DFT results

Crystal  System  Functional  Remark  Transition-state energy (relative to the separated reactants) [eV]  Activation barrier (from the adsorbed state) [eV]  Shift of the transition-state energy by the inhibitor (inhibited less uninhibited surface, each at its best site) [eV]
amorphous SiO2 with 4.1×10¹⁴ OH/cm²  reaction O-H* + MoCl5 → O-MoCl4* + HCl at a full inhibitor layer of butanoic acid (bound by nPrCOOH + OH* → C4H7O2* + H2O; 3.4 per nm²), less one molecule per cell,, surface cell area 1.45 nm²  rev-vdW-DF2//r2SCAN+rVV10  not checked against measurements; an unconfirmed saddle; one patch of a glass that a learned potential made; the slab has a lower form  -0.08  0.95  0.23